| crystal | system | functional | mixing energy relative to isostructural In₃Ga₃Se₄Te₂ and In₃Al₃Se₄Te₂ sheets [meV atom⁻¹] |
|---|---|---|---|
| Ga₂AlIn₃Se₄Te₂ | 2D slab | PET-OMat-S (machine-learned potential) | -2.541 |